First-principles data

PBEsol ΔSCF on r²SCAN+rVV10 geometries predicts that a surface Al atom (bonded to 3 O, and to 2 Cl of the adsorbate; 0.5 Å above the adsorbate-free surface's top heavy atom) beside reacted Si2Cl6 (split into Cl5Si2 (on Al and O) and Cl (on Al)) on clean α-Al₂O₃(0001) slab (θ = 0.73 nm⁻²) (remark: its lab check passed, but had no case like this; other products may be lower) has an Al 2p3/2 BE shift from the substrate signal of 0.62 eV.